First-principles data

crystal & case & method & remark & result \\
\hline
pristine p(2×2)-reconstructed Si(100) with buckled dimers & surface Si atom (bonded to 3 Si, and to Cl of the adsorbate; 0.3 Å below the adsorbate-free surface's top heavy atom) beside reacted SiHCl3 (split into Cl2HSi (on Si) and Cl (on Si)), θ = 0.85 nm⁻² & r2SCAN ΔSCF on r2SCAN+rVV10 geometries & its lab check passed, but had no case like this; other products may be lower & binding energy E$_{b}$ of the silicon 2p3/2 level with respect to the vacuum level of the surface without adsorbates (calibrated to one measured line) 105.11 eV; XPS chemical shift of Si 2p3/2 from the substrate component 0.87 eV; Si 2p3/2 XPS shift due to initial-state effects, measured from the substrate's own peak 0.66 eV; final-state contribution to the Si 2p3/2 core-level shift relative to the substrate peak 0.21 eV \\
bare NiSi(010), in the setting Pnma, whose b is the shortest axis & surface Si atom (bonded to 4 Ni and Si, and to S of the adsorbate; level with the adsorbate-free surface's top heavy atom) beside intact adsorbed COS, coverage 0.89 per nm² & r2SCAN ΔSCF on r2SCAN+rVV10 geometries & its lab check passed, but had no case like this; the thin slab distorts; the surface is metastable, as it has a lower form & Si 2p3/2 core-level binding energy (CLBE, Fermi-level reference, aligned to one measured peak) 99.53 eV; XPS chemical shift of Si 2p3/2 from the substrate component -0.04 eV; Si 2p3/2 XPS shift due to initial-state effects, measured from the substrate's own peak 0.13 eV; final-state contribution to the Si 2p3/2 core-level shift relative to the substrate peak -0.17 eV \\
β-Si3N4(0001) with 6.0 F and 6.0 NH per nm² & surface Si atom (bonded to 3 N, and to C of the adsorbate; 1.2 Å below the adsorbate-free surface's top heavy atom) beside reacted AlMe2(OiPr) (split into C4H10AlFO (with F from the slab, on F) and CH3 (on Si)), θ = 0.67 nm⁻² & r2SCAN ΔSCF on r2SCAN+rVV10 geometries & its lab check passed, but had no case like this; other products may be lower & binding energy E$_{b}$ of the silicon 2p3/2 level with respect to the vacuum level of the surface without adsorbates (calibrated to one measured line) 106.47 eV; XPS chemical shift of Si 2p3/2 from the substrate component -0.32 eV; Si 2p3/2 XPS shift due to initial-state effects, measured from the substrate's own peak -0.51 eV; final-state contribution to the Si 2p3/2 core-level shift relative to the substrate peak 0.19 eV \\
SiO$_{2}$ (amorphous, 4.1 surface OH per nm²) & Si atom (in a molecule with no bond to the surface; bonded to N and 3 C; one of 2 alike) of intact adsorbed SiMe3(NHSiMe3), θ = 0.69 nm⁻² & HSE06 ΔSCF on r2SCAN+rVV10 geometries & its lab check passed, but had no case like this; one small patch, and a learned potential made the glass; the surface is metastable, as it has a lower form & binding energy E$_{b}$ of the silicon 2p3/2 level with respect to the vacuum level of the surface without adsorbates (calibrated to one measured line) 105.77 eV; XPS chemical shift of Si 2p3/2 from the substrate component -3.15 eV \\